Compound	Space group	System	Theory	Remark	Result
amorphous In-Zn oxide (In:Zn = 5:1)	-	Zn atom (bonded to 5 O; to 4 O without the defect; 2.25 Å from the defect) at an O vacancy (charge +2; the missing O was bonded to 2 In and 1 Zn; nearest metals Zn at 2.3 Å, In at 2.3 Å, In at 2.5 Å, Zn at 3.0 Å and Zn at 3.1 Å)	r2SCAN	not checked against measurements; a learned potential made the glass; without the cell's charged background, about 0.2 eV higher per unit of positive charge; with the core hole its sign may differ	initial-state Zn 1s binding energy relative to the average for zinc in the defect-free film 0.49 eV; defect-induced initial-state shift in the Zn 1s binding energy of the same atom 0.45 eV
hydroxylated wurtzite ZnO(10-10), with 3.0 terminal OH, 3.0 bridging OH and 3.0 H2O per nm²	-	etch step *Zn + *OH + HF(g) + H2O(g) → *Zn-F + H2O(g) + H2O(g) (HF turning OH into H2O, with H2O as the proton's relay), simulation box with 1.34 nm² in-plane area	HSE06-D3(BJ)//r2SCAN+rVV10	not checked against measurements	Ea (from the adsorbed state) 0.35 eV; relative TS energy (separated reactants = 0) -0.96 eV; E(TS) − E(adsorbed products) 0.28 eV; overall Ea (max. rise from any state to a later one, incl. desorption) 1.00 eV
otherwise H-covered Si(001)-2×1	-	band of the antisymmetric Si-H stretch of SiH3 bonded to Ge (4 modes per cell) at the reacting site after the step Si2H6(g) → SiH3* + SiH3* (at neighbouring atoms of two dimers in one row (bare Ge and bare Ge)), 2.4 nm² cell	r2SCAN+rVV10	not checked against measurements; the product may have lower forms	out-of-plane IR intensity per cell 23 km/mol
ZrO2 in the tetragonal P42/nmc structure with Tb replacing 18.8% of the cations, charge-balanced by vacancies on 4.69% of the O sites	-	0 GPa, Zr26Tb6O61 quasirandom supercell, single configuration	PBEsol	the same calculation in r2SCAN+rVV10 missed its lab check; the polar phase is strongly distorted; a more distorted form of the stress-free polar phase is lower; nearer to cubic than to tetragonal	E − E_Pca2_1 -69.4 meV per formula unit
HfSiO4	I41/amd	F on O's site next to N on O's site, charge +1, spin 1/2, about Cs symmetry, nucleus: O with 1 Si at 1.63 Å and 2 Hf at 2.10 to 2.32 Å, 2.96 Å from the atom with the most spin, mean of 2 alike	HSE06	-	¹⁷O A_iso -3.97 MHz; A_dip(¹⁷O) (A∥ = A_iso + 2A_dip) -2.15 MHz; ¹⁷O quadrupole coupling constant -2.97 MHz; EFG asymmetry (Vxx − Vyy)/Vzz 0.83; Voronoi atomic spin population ρ 0.012 electrons; integrated s spin density inside the atomic PAW sphere 0.001 electrons
baddeleyite-type HfO2	-	tantalum-tin pair (TaHf–SnHf), defect charge of +1	r2SCAN	-	avg. Bader charge (2 O sites, 3.1 Å from defect center) -1.31 e; QTAIM charge of a single Hf atom 3.2 Å away from the defect centre 2.66 e; QTAIM charge of a single O atom 3.2 Å away from the defect centre -1.30 e; QTAIM charge of a single O atom 3.7 Å away from the defect centre -1.32 e; QTAIM charge of a single O atom 3.8 Å away from the defect centre -1.34 e; QTAIM charge of a single Hf atom 4.4 Å away from the defect centre 2.65 e
Si30B8O72 model of borosilicate glass with four B for every 15 Si	-	reaction B-O + H2 → B-H + H-O of one molecule with one B-O bond, single site picked for low TS energy, d(B–O) = 1.37 Å, attacked B coordination 3 O, leaving O coordination 1 B + 1 Si, ∠B–O–Si = 125°	r2SCAN on r2SCAN+rVV10 geometries	barely checked against measurements; the glass is a bond-switching model; probably about 0.2 eV too low, to judge by coupled cluster on molecules; the attacked bond doesn't fully break	ΔE‡ (relative to the separated gas molecule and glass) 1.94 eV; reaction barrier measured from the molecule's most stable state beside the bond 1.93 eV
Re	P6_3/mmc	isolated 0.89 nm thick (0001) slab, 4-atomic-layer film with current flowing along [1-100] at 300 K	RPBE on rescaled r2SCAN geometries	not checked against measurements	width-normalized ballistic conductance at ΔEF = -0.2 eV 15.8 G₀/nm; width-normalized ballistic conductance at ΔEF = -0.1 eV 15.6 G₀/nm; width-normalized ballistic conductance at ΔEF = +0.1 eV 12.3 G₀/nm; width-normalized ballistic conductance at ΔEF = +0.2 eV 12.1 G₀/nm
RhSi	Pnma	vacancy-assisted cobalt migration, Rh-substitutional, in a pair with V_Rh, axes chosen so that c > a > b, rich limits at Δμi = 0 or zero vacancy formation energy, whichever is reached first, without other compounds	RPBE on r2SCAN geometries	the same calculation in r2SCAN missed its lab check; an upper bound; diffusion in real samples may be far faster	Q with thermal equilibrium vacancies (Rh-rich limit) 5.34 eV; Q with thermal equilibrium vacancies (Si-rich limit) 3.76 eV
3C-SiC(001) (2×1), H-covered apart from the site	-	reaction CH3Cl(g) → CH3* + Cl* (dissociative adsorption) at the two atoms of one dimer (bare Si and bare Si), slab model with a 1.52 nm² lateral cell	r2SCAN+rVV10	-	ΔZPE‡ (transition state minus adsorbed state) -0.08 eV; ZPE correction to the transition state energy, referenced to the separated reactants -0.03 eV; zero-point vibrational energy (ZPVE) correction to the adsorption energy of the reactant before it reacts 0.05 eV; ZPE contribution to the overall reaction energy, from the separated reactants to the product 0.07 eV
H/Ru(0001) (1 ML, fcc hollow)	-	O atom (bonded to S) of intact adsorbed SO2, adsorbed at a surface density of 0.99 × 10¹⁴ per cm²	RPBE ΔSCF on r2SCAN+rVV10 geometries	not checked against measurements; a bond of the surface opens	O 1s binding energy shift relative to O bonded to S in gas-phase SO2 (work function of the adsorbate-free surface added) -4.82 eV
free-standing θ-Al2O3(010) slab (C2/m) with 12 cation layers	-	11.8 x 2.9 x 5.6 Å reference cell for hkl, uncovered surfaces	r2SCAN on r2SCAN+rVV10 geometries	not checked against measurements	γ_surf (mean of both faces) 1.91 J m⁻²; formation energy relative to bulk α (corundum, R-3c) 372.5 meV per cation; size of the vacuum-level shift from one face to the other 0.00 eV